Computed values

At the r2SCAN level, Fd-3m diamond doped to a level of 1.4×10²¹/cm³ by replacing 0.781% of its C with Te (periodic array of neutral dopants, at the undoped r2SCAN lattice, lowest competing form, site symmetry 3m) (remark: not checked against measurements) shows an excess energy over the preferred structure with the dopant on a site of 3m symmetry of 0.21 eV, a mean NN distance dNN of Te of 1.931 Å, a minimum nearest-neighbor bond length d_min of Te of 1.901 Å, a longest bond distance from Te to its first coordination shell of 2.022 Å and a displacement Δr of Te relative to the host lattice site of 0.14 Å.